With r2SCAN, we obtain for an O atom (bonded to 1 Ga and 3 Zn; 3.20 Å from the defect) at an O vacancy holding two H (charge 0; as two H on metals; the missing O was bonded to 2 Ga and 2 Zn; nearest metals Ga at 1.9 Å, Zn at 2.3 Å, Zn at 2.7 Å, Zn at 3.0 Å and Ga at 3.0 Å) in amorphous gallium zinc oxide with an atomic Ga:Zn ratio of 1:1 (remark: such values missed their lab check; a learned potential made the glass) an electric quadrupole coupling constant C_Q of the O-17 nucleus of 1.85 MHz and a quadrupolar asymmetry parameter ηQ of 0.82.
Calculations on adsorbed SiBrI on Si-terminated NbSi2(10-12) with r2SCAN+rVV10//rev-vdW-DF2 (remark: the same calculation in rev-vdW-DF2 missed its lab check; some starts fell apart, so it may be short-lived) yield an energy of formation from HBr(g), SiH4(g), HI(g) and H2(g) of -2.42 eV.
With HSE06, we obtain for Ni_La in hexagonal La2O3 (remark: less sure for a partly filled d or f shell; r2SCAN misplaces the host's 4f levels; the carriers may be the host's own; a charge may not be stable; the host's gap may be too narrow; this method missed its lab check) a (+3/+2) triple donor level above the valence band of 0.82 eV and a (+3/+2) triple donor level below the conduction band of 4.45 eV.
Calculations on the reaction Si2H6(g) → SiH3* + SiH3* (dissociative adsorption) at the two atoms of one dimer (bare Si and bare Si) on hydrogen-covered Si(001)-(2×1) surface, apart from the reaction site, with one antimony atom in the nearest equivalent top-layer site that has no bond to the reaction site (bare Sb (no H), cell area 2.36 nm²) with r2SCAN+rVV10 (remark: this method missed its lab check on barriers) yield an activation energy with respect to the adsorbed reactant of 0.53 eV, a TS energy vs. separated reactants of 0.04 eV, an activation energy of the reverse reaction of 2.74 eV and an overall energy barrier (largest rise from any state to a later one) of 0.53 eV.
With r2SCAN + T-matrix and Boltzmann transport, we obtain for Ni_B in cubic BN (defect conc. 1E20/cm³, zero charge, 3 unpaired e⁻) (remark: this method missed its lab check; leaves out scattering by the defect's spin or reorientation) a phonon thermal conductivity kph at 300 K for a Casimir length of 20 nm of 56.6 W/m-K, a phonon thermal conductivity kph at 300 K for a Casimir length of 100 nm of 137 W/m-K and a phonon thermal conductivity kph at 300 K for a Casimir length of 1000 nm of 236 W/m-K.
Calculations on the reaction Si-O + H2O → Si-OH + H-O of one molecule with one Si-O bond in amorphous-phase Si2N2O (at a typical Si–O–Si linkage of 128°, breaking bond 1.64 Å, target Si bonded to 1 O and 3 N, leaving O to 2 Si) with PBE0-D3(BJ) on r2SCAN+rVV10 geometries (remark: the same calculation in r2SCAN+rVV10 missed its lab check on reaction energies; a learned potential made the glass; other bonds change too; the attacked bond doesn't fully break) yield an energy of reaction from the separated gas molecule and glass, negative when energetically favored of 1.36 eV.
With r2SCAN + Landauer transport, we obtain for the Σ13 (510)[001] symmetric tilt grain boundary in C11b WSi2 (remark: this method missed its lab check on pure metals' clean boundaries; sensitive to the cell, as the crystal has few channels; may not be converged) an areal resistance of 7.58 fΩ m², a mean electron reflectivity of 49.6 % and a G/A (Landauer) of 0.06537 ×10¹⁵ S/m².
Calculations on the ZrS2/Ga2Se3 heterobilayer with polar α-In2Se3-type Ga2Se3 (1×1 top layer, 1×1 polar bottom layer strained to fit, its intrinsic dipole pointing to ZrS2 above its fourfold side) with rev-vdW-DF2 with spin-orbit coupling (remark: not checked against measurements; rough, as the gap is nearly or fully closed) yield a VB offset (positive when the ZrS2 edge lies above the polar layer's) of -1.088 eV, an E_VBM(ZrS2) − E_vac(below the polar layer) of -6.901 eV, a ΔEC (ZrS2 − polar layer) of -0.951 eV and a vacuum-aligned CBM of ZrS2 (vacuum reference below the polar layer) of -5.866 eV.
Calculations on adsorbed atomic hydrogen on the pristine β-Mo2N(001) surface (surface coverage 0.69 /nm²) with r2SCAN+rVV10 (remark: the surface is metastable, as it has a lower form) yield a net QTAIM charge of the adsorbate of -0.47 e, an adsorbate-induced work function change of 0.00 eV and an absolute net spin population of the adsorbate from Hirshfeld analysis of 0.00 μ_B.
With ωB97X-D3(BJ), we obtain for gaseous W(C6H6)⁺ (doublet, cation of: (benzene)tungsten) a zero-point energy EZP of 2.790 eV.
With HSE06-D3(BJ)//r2SCAN+rVV10, we obtain for the reaction N-H* + SiH2I2 → N-SiHI2* + H2 (first ligand exchange) on (0001)-oriented beta-Si3N4 with surface concentrations of 6.0 NH2/nm2 and 6.0 NH/nm2 (1.50 nm² supercell) a calculated electronic gap of the thin slab model with its surface states prior to the reaction step of 4.14 eV, a slab HOMO energy vs. vacuum before reaction of -4.87 eV, a slab LUMO energy relative to vacuum before the reaction step of -0.73 eV, a calculated electronic gap of the thin slab model with its surface states in the TS structure of 3.69 eV, a calculated post-reaction bandgap of the thin slab with surface states included and any volatile product desorbed of 3.86 eV and an energy of the slab's highest occupied state with respect to vacuum after reaction and desorption of any gaseous byproduct of -5.53 eV.
With rev-vdW-DF2, we obtain for an ordered monolayer of the phosphonic acid C7H9O3P (R-PO(OH)2 → RPO3H* + H*, R = benzyl, H* on a surface anion) on bare Cu2O(111) (4.84 molecules per nm², 3 per cell) (remark: this kind of calculation missed its lab check; such tilts were far too large; a non-stoichiometric surface may be more stable; not every molecule is bonded to the surface; protons moved, so the layer isn't quite the equation's product; includes a rearrangement of the surface) an average cant angle of the tails, measured from the surface normal of 26 degrees.
Calculations on the reactant complex of the gas-phase reaction HfI4 + cyclo[NHSiH2NHSiH2] → Hf(cyclo[NSiH2NHSiH2])I3 + HI (singlet; second reactant: a molecular model of a silazane ring of two Si; surface modeled: silicon nitride) with PBE0-D3(BJ)//ωB97X-D3(BJ) (remark: not checked against measurements; a structure keeps a stray imaginary mode) yield a relative enthalpy ΔH at 298 K (isolated reactants taken as zero) of -88.8 kJ mol⁻¹.
With rev-vdW-DF2, we obtain for CH3C* → CH2C* + H* on the Al-terminated RuAl(100) surface a dTS(C-H), breaking bond of 1.85 Å, a modulus of the imaginary harmonic frequency of the transition structure on a rigid slab of 514 cm^-1, a net Bader charge on the adsorbate in the activated complex of -2.02 e and a ZPE(TS) − ZPE(reactant state) of -0.14 eV.
With LAK on r2SCAN geometries, we obtain for a Ga atom (neighbours O at 1.79, 1.80 and 1.86 Å; nearest metal Ga at 3.03 Å; 2.61 Å from the defect) at an O vacancy holding one H (charge 0; as H on metal; the missing O was bonded to 1 In and 2 Ga; nearest metals Ga at 1.9 Å, In at 2.1 Å, Ga at 2.6 Å, Zn at 2.7 Å and In at 3.3 Å) in amorphous oxide with a metal composition of In:Ga:Zn = 1:2:1 (remark: not checked against measurements; a learned potential made the glass; the isotropic part lacks core polarization; this form is never the stable one in HSE06) an isotropic hyperfine coupling a_iso of gallium-69 of 581 MHz, a smallest-magnitude principal value of the ⁶⁹Ga hyperfine tensor of 536 MHz, a ⁶⁹Ga hyperfine tensor eigenvalue of second-largest magnitude of 537 MHz and a ⁶⁹Ga hyperfine tensor eigenvalue of greatest magnitude of 669 MHz.
Calculations on an O atom (bonded to 2 In, 1 Ga and 1 Zn; 3.23 Å from the defect) at an O vacancy (charge 0; the missing O was bonded to 2 Ga and 1 Zn; nearest metals Ga at 2.1 Å, Ga at 2.4 Å, Zn at 2.6 Å, In at 3.6 Å and In at 3.6 Å) in low-density amorphous InGaZnO4 (4.75 g/cm³) with r2SCAN (remark: not checked against measurements; a learned potential made the glass; with the core hole its sign may differ) yield a ΔEB(O 1s, initial state) with respect to the pristine-film O average of 0.57 eV and an O 1s binding energy shift without final-state effects, relative to the same atom in the absence of the defect of -0.28 eV.
With CCSD(T)//ωB97X-D3(BJ), we obtain for the process PHF(g) + e⁻ → PF(g) + H⁺(g) + 2e⁻ (remark: not checked against measurements) a thermodynamic threshold energy at 0 K of 16.66 eV.
Calculations on H interstitial in amorphous In-Ga-O (In:Ga = 2:1) (sample #6 (180 atoms), Fermi level at the CBM, relative to ½H2) with DD-PBE0 (remark: a learned potential made the glass; the activation energy is too high, to judge by measurements) yield a sum of the lowest formation energy and the long-range migration barrier, charge +1 of 0.56 eV.
Calculations on the reaction H2* → 2 H* on Ru(0001) precovered with 1.3 PhEt per nm² (1.59 nm² cell, PhEt: ethylbenzene) with RPBE//rev-vdW-DF2 (remark: the clean surface's cell may differ in width) yield a coverage-induced shift of the transition-state energy from its clean-surface value, both relative to the gas phase of 0.21 eV.
With r2SCAN-D4/SMD//B3LYP-D4 with 12 explicit outer waters, we obtain for the aqueous equilibrium [IrCl(H2O)5]²⁺ ⇌ [IrCl(OH)(H2O)4]⁺ + H⁺ (remark: the same calculation in ωB97M-V/SMD missed its lab check; the method's mean absolute error on like measurements is 2.6 log units) a −log Ka at 25 °C of 1.3.
Calculations on the reaction Hf(NEtMe)4 → Hf(NEtMe)3* + NEtMe* (Hf(NEtMe)4 = tetrakis(ethylmethylamido)hafnium) on bare amorphous Al2O3 (1.11 nm² cell, gas at 10 Pa) with transition-state theory on rev-vdW-DF2//r2SCAN+rVV10 (remark: this method missed its lab check on sticking probabilities; an unconfirmed saddle; crowded by its periodic images; includes a rearrangement of the surface; one patch of a glass that a learned potential made; with estimated vibrations) yield an Arrhenius parameter Ea for the rate constant from the adsorbed state at 250 °C of 1.14 eV, a log10 of the rate constant from the adsorbed state in s⁻¹ at 250 °C of 3.4 and a log10(forward TOF / s⁻¹) at 250 °C, without the back reaction of 3.4.
With PBEsol, we obtain for tetragonal P42/nmc HfO2 with B substituting 6.25% of the cation sites and charge-compensating vacancies on 1.56% of the O sites (fully relaxed Hf30B2O63 supercell, one special quasi-random structure) (remark: not checked against measurements; the tetragonal cell is distorted, and is tetragonal only on average) a tr(ε∞)/3 of 4.98.
With r2SCAN+rVV10, we obtain for monoclinic Hf0.5Zr0.5O2, space group P21/c, with Ti substituted on 6.25% of the cation sublattice (in-plane lattice fixed to the polar phase's (001) plane at +3% biaxial strain, most stable orientation of this phase, one Hf15Zr15Ti2O64 special quasirandom structure) a β of 99.5 degrees, a volume per cation of 34.94 Å^3 and a half the trace of the in-plane stress tensor (tensile positive) of 3.9 GPa.
Calculations on TiCl4 adsorbate on a clean bixbyite In2O3(111) slab (coverage 0.56 per nm², reacted: split into TiCl3 (on In and O) and Cl (on In), 1 Ti-Cl bond opened) with ωB97M-V//r2SCAN+rVV10 (remark: not checked against measurements; other products may be lower) yield a reactive adsorption energy from the gas (negative if exothermic) of -3.35 eV.
Calculations on the reaction SiH3(NiPr2) → SiH2(NiPr2)* + H* (SiH3(NiPr2) = (diisopropylamino)silane) at a full inhibitor layer of aniline (bound by aniline → C6H6N* + ½ H2; 2.6 per nm²) on clean (110) surface of molybdenum (1.54 nm² supercell) with optB88-vdW//r2SCAN+rVV10 (remark: not checked against measurements) yield an apparent activation energy relative to the separated reactants of 0.71 eV and an energy barrier with respect to the adsorbed state of 1.44 eV.
With r2SCAN, we obtain for an O atom (bonded to 4 In; 3.67 Å from the defect) at interstitial H (charge +1; as a hydroxyl; nearest metals Ga at 2.4 Å, In at 2.6 Å, In at 2.9 Å, In at 3.1 Å and In at 3.3 Å) in amorphous In-Ga-Zn oxide (In:Ga:Zn = 10:1:1) (remark: not checked against measurements; a learned potential made the glass; includes a lasting rearrangement of the glass; without the cell's charged background, about 0.2 eV higher per unit of positive charge; with the core hole its sign may differ) a ΔEB(O 1s, initial state) with respect to the pristine-film O average of -0.06 eV and an O 1s binding energy shift without final-state effects, relative to the same atom in the absence of the defect of -0.04 eV.
With rev-vdW-DF2, we obtain for the COH* → CO* + H* step on the Al-terminated γ-TiAl(110) slab (remark: not checked against measurements) a ΔE_rxn (species adsorbed separately) of -0.92 eV.
With ωB97X-D3(BJ), we obtain for gaseous Al(OB(OSiH3)2)(CH3CH(CH3)O)(CH3) a permanent electric dipole moment (μ) of 2.66 D.
Calculations on the gas-phase reaction MoI4 + H2 → MoHI3 + HI with transition-state theory on r2SCAN-D4//PBE0-D3(BJ) (remark: not checked against measurements; the saddle lies below the separated products; oxidative addition wasn't searched) yield a log10 k_eff (s⁻¹) per molecule at 100 Pa co-reactant pressure and 200 °C of -9.0, a log10 k_eff (s⁻¹) per molecule at 100 Pa co-reactant pressure and 300 °C of -6.6 and a log10 k_eff (s⁻¹) per molecule at 100 Pa co-reactant pressure and 400 °C of -4.8.
Calculations on the band of the O-H stretch of OH bonded to Si (one mode per cell) at the reacting site after the step O-H* + SiMe3Cl → O-SiMe2Cl* + CH4 on α-cristobalite SiO2(101) with 4.9 single silanols per nm² (1.6 nm² cell) with r2SCAN+rVV10 (remark: such values missed their lab check in r2SCAN+rVV10; the product may have lower forms) yield a harmonic wavenumber of 3780 cm^-1, an anharmonic vibrational frequency in the Morse approximation of 3590 cm^-1 and a harmonic frequency of the deuterated isotopologue (D replacing H) of 2753 cm^-1.
With r2SCAN with semicore states, we obtain for an O atom (bonded to 1 In and 3 Zn at 1.99 to 2.16 Å) in amorphous oxide with a metal composition of In:Ga:Zn = 2:1:3 (defect-free, melt-quenched sample 1) (remark: such values missed their lab check; a learned potential made the glass) an electric quadrupole coupling constant C_Q of the O-17 nucleus of -2.59 MHz.
Calculations on the initial uptake of tetrakis(dimethylamido)molybdenum after the inhibitor acetylacetone (enol) (100 Pa; a full layer wherever it stays) on clean Mo(110) compared with amorphous SiO2 with an OH density of 4.1 nm⁻² (precursor partial pressure 10 Pa) with transition-state theory on rev-vdW-DF2//r2SCAN+rVV10 (no better than guessing on published processes) (remark: this method missed its lab check on sticking probabilities; first steps on ideal surfaces, not a film's selectivity; one patch of a glass that a learned potential made; the slab has a lower form; this approach missed its lab check on selectivity; uptake on Mo(110) may be too high; uptake on SiO2 may be too high) yield a log10 of the uptake rate ratio of Mo(110) to SiO2 at 150 °C of -28.5, a log10 of the uptake rate ratio of Mo(110) to SiO2 at 250 °C of -24.8 and a log10 of the uptake rate ratio of Mo(110) to SiO2 at 350 °C of -22.3.